Computed values

When La2Ag2Sn3 in Cmcm is calculated with r2SCAN meta-GGA, the plasma frequency ωp is 2.34 eV, the Fermi velocity vF (rms) is 4.48 ×10⁵ m/s, the resistivity–mean free path product (ρλ) is 43.7 ×10⁻¹⁶ Ω m², the ωp,min is 1.59 eV, the largest intraband plasma frequency is 2.72 eV and the resistivity–mean free path product along the best axis is 32.6 ×10⁻¹⁶ Ω m².
We ran r2SCAN meta-GGA on ZrVB4 in Pbam and found that its plasma frequency ωp is 2.98 eV, its Fermi velocity vF (rms) is 3.92 ×10⁵ m/s, its resistivity–mean free path product (ρλ) is 23.5 ×10⁻¹⁶ Ω m², its ωp,min is 2.12 eV, its largest intraband plasma frequency is 3.79 eV and its resistivity–mean free path product along the best axis is 15.0 ×10⁻¹⁶ Ω m².
We ran r2SCAN meta-GGA on Sc3Mg12Zr in P4/mmm and found that its plasma frequency ωp is 3.76 eV, its Fermi velocity vF (rms) is 4.44 ×10⁵ m/s, its resistivity–mean free path product (ρλ) is 17.2 ×10⁻¹⁶ Ω m², its ωp,min is 3.37 eV, its largest intraband plasma frequency is 4.43 eV and its resistivity–mean free path product along the best axis is 14.0 ×10⁻¹⁶ Ω m².
When Zr3TaN4 in R-3m is calculated with r2SCAN meta-GGA, the plasma frequency ωp is 7.91 eV, the Fermi velocity vF (rms) is 9.14 ×10⁵ m/s, the resistivity–mean free path product (ρλ) is 7.48 ×10⁻¹⁶ Ω m², the ωp,min is 7.84 eV, the largest intraband plasma frequency is 7.95 eV and the resistivity–mean free path product along the best axis is 7.24 ×10⁻¹⁶ Ω m².